Computed values

Compound & System & Method & Remark & Result \\
\hline
a-SiCN:H with 39 at.% H (modeled as Si$_{36}$N$_{22}$C$_{28}$H$_{54}$) & reaction Si-CH3 + H2 → Si-H + CH4 of one molecule with one Si-CH3 bond, one bond chosen for a low TS, 1.86 Å long, coordination 3 N + 1 C at the attacked Si and 3 H + 1 Si at the leaving C, angles to the bond at that C 109°, 112°, 113° & r2SCAN+rVV10 & the glass is a bond-switching model & zero-point energy correction to the pre-reaction complex energy (relative to the free gas and the empty glass) 0.02 eV; reaction zero-point correction ΔZPE (vs. free gas and empty glass, by-product outgassed) 0.18 eV \\
hydrogenated amorphous silicon carbide (SiC:H) with 42% H (modelled as Si40C44H60) & reaction Si-CH3 + H2 → Si-H + CH4 of one molecule with one Si-CH3 bond, at one 1.88 Å bond picked as typical, with the attacked Si bonded to 4 C, and the leaving C to 3 H and 1 Si at angles of 106°, 108° and 120° to the bond & r2SCAN+rVV10 & the glass is a bond-switching model & zero-point energy correction to the pre-reaction complex energy (relative to the free gas and the empty glass) 0.10 eV; reaction zero-point correction ΔZPE (vs. free gas and empty glass, by-product outgassed) 0.17 eV \\
Si$_{22}$C$_{22}$O$_{33}$H$_{66}$ model of organosilicate glass (SiCOH) with a methyl-to-silicon ratio of 1 & reaction Si-O + H2O → Si-OH + H-O of one molecule with one Si-O bond, site selected for a low-energy activated complex, Si–O distance 1.62 Å, first shell of 3 O and 1 C for the attacked Si and 2 Si for the leaving O, Si–O–Si = 152° & r2SCAN+rVV10 & the glass is a bond-switching model & zero-point energy correction to the pre-reaction complex energy (relative to the free gas and the empty glass) 0.10 eV; ZPE correction to the TS energy (relative to the gas-phase molecule and the empty glass) 0.01 eV; ΔE$_{ZPE}$ for the reaction (starting from the free gas and the empty glass) 0.11 eV \\
Si$_{32}$P$_{4}$O$_{74}$ supercell representing PSG with Si/P = 8 & reaction P-O + NH3 → P-NH2 + H-O of one molecule with one P-O bond, one site chosen for a low-lying TS, d(P–O) = 1.59 Å, ∠P–O–P = 132°, 4 O on the attacked P, 2 P on the leaving O & r2SCAN+rVV10 & the glass is a bond-switching model & zero-point energy correction to the pre-reaction complex energy (relative to the free gas and the empty glass) 0.10 eV; ΔE$_{ZPE}$ for the reaction (starting from the free gas and the empty glass) 0.12 eV \\
Si$_{2}$N$_{2}$O (amorphous) & reaction Si-O + H2O → Si-OH + H-O of one molecule with one Si-O bond, attack on Si bonded to 1 O and 3 N, cleaving one typical 1.64 Å bond to O that bridges 2 Si at 114° & r2SCAN+rVV10 & a learned potential made the glass; other bonds change too & zero-point energy correction to the pre-reaction complex energy (relative to the free gas and the empty glass) 0.15 eV \\
ordinary-density a-SiO$_{2}$ constructed with a bond-switching algorithm & reaction Si-O + H2O → Si-OH + H-O of one molecule with one Si-O bond, one bond chosen for product stability, 1.64 Å long, coordination 4 O at the attacked Si and 2 Si at the leaving O, angle at that O 143° & r2SCAN+rVV10 & the glass is a bond-switching model & zero-point energy correction to the pre-reaction complex energy (relative to the free gas and the empty glass) 0.09 eV; ZPE correction to the TS energy (relative to the gas-phase molecule and the empty glass) 0.00 eV; ΔE$_{ZPE}$ for the reaction (starting from the free gas and the empty glass) 0.10 eV \\
a-SiOCN containing 11 at.% H (Si$_{40}$O$_{40}$N$_{18}$C$_{10}$H$_{14}$ cell) & reaction Si-C + NH3 → Si-NH2 + H-C of one molecule with one Si-C bond, at one 1.89 Å bond picked for a low transition state, with the attacked Si bonded to 2 O, 1 N and 1 C, and the leaving C to 2 H and 2 Si at angles of 101°, 111° and 118° to the bond & r2SCAN+rVV10 & the glass is a bond-switching model & zero-point energy correction to the pre-reaction complex energy (relative to the free gas and the empty glass) 0.09 eV; ZPE correction to the TS energy (relative to the gas-phase molecule and the empty glass) 0.06 eV; ΔE$_{ZPE}$ for the reaction (starting from the free gas and the empty glass) 0.11 eV \\
organosilica glass (SiCOH) with Si:CH3 = 3:2 (model composition Si$_{27}$C$_{18}$O$_{45}$H$_{54}$) & reaction Si-CH3 + HBr → Si-Br + CH4 of one molecule with one Si-CH3 bond, one typical bond, r = 1.85 Å, θ(Si–C–X) = 108°/112°/113°, nearest neighbors of attacked Si: 3 O and 1 C, of leaving C: 3 H and 1 Si & r2SCAN+rVV10 & the glass is a bond-switching model & zero-point energy correction to the pre-reaction complex energy (relative to the free gas and the empty glass) 0.06 eV; reaction zero-point correction ΔZPE (vs. free gas and empty glass, by-product outgassed) 0.08 eV \\
hydrogenated amorphous silicon nitride (a-SiN:H, 20 at.% H, Si$_{44}$N$_{62}$H$_{26}$ supercell) & reaction Si-H + H2O → Si-OH + H2 of one molecule with one Si-H bond, local environment of one 1.49 Å bond selected for an energetically low transition state: target Si linked to 1 H and 3 N, outgoing H to 1 Si & r2SCAN+rVV10 & the glass is a bond-switching model & zero-point energy correction to the pre-reaction complex energy (relative to the free gas and the empty glass) 0.12 eV; ZPE correction to the TS energy (relative to the gas-phase molecule and the empty glass) -0.02 eV; reaction zero-point correction ΔZPE (vs. free gas and empty glass, by-product outgassed) -0.14 eV \\
B/P co-doped amorphous silica (3 B and 2 P per 14 Si, Si$_{28}$B$_{6}$P$_{4}$O$_{75}$ supercell) & reaction B-O + NH3 → B-NH2 + H-O of one molecule with one B-O bond, for one 1.38 Å B–O bond chosen for a low-energy transition state, attacked B bonded to 3 O, leaving O bonded to 1 B and 1 P with a bond angle of 140° & r2SCAN+rVV10 & the glass is a bond-switching model & zero-point energy correction to the pre-reaction complex energy (relative to the free gas and the empty glass) 0.16 eV \\
amorphous organosilicate dielectric (SiCOH) averaging 0.33 methyl groups per silicon atom (simulated as Si$_{30}$C$_{10}$O$_{55}$H$_{30}$) & reaction Si-O + NH3 → Si-NH2 + H-O of one molecule with one Si-O bond, one site chosen for a low-lying TS, d(Si–O) = 1.63 Å, ∠Si–O–Si = 126°, 4 O on the attacked Si, 2 Si on the leaving O & r2SCAN+rVV10 & the glass is a bond-switching model & zero-point energy correction to the pre-reaction complex energy (relative to the free gas and the empty glass) 0.04 eV; ZPE correction to the TS energy (relative to the gas-phase molecule and the empty glass) 0.05 eV; ΔE$_{ZPE}$ for the reaction (starting from the free gas and the empty glass) 0.08 eV \\
a-SiBCN containing 8 at.% H (Si$_{28}$B$_{24}$N$_{54}$C$_{8}$H$_{10}$ cell) & reaction B-N + H2 → B-H + H-N of one molecule with one B-N bond, at one 1.4 Å bond picked as typical, with the attacked B bonded to 2 N and 1 C, and the leaving N to 1 H, 1 B and 1 Si at angles of 120° and 123° to the bond & r2SCAN+rVV10 & the glass is a bond-switching model; this glass's gap and easiest reactions may be those of defects & zero-point energy correction to the pre-reaction complex energy (relative to the free gas and the empty glass) 0.06 eV \\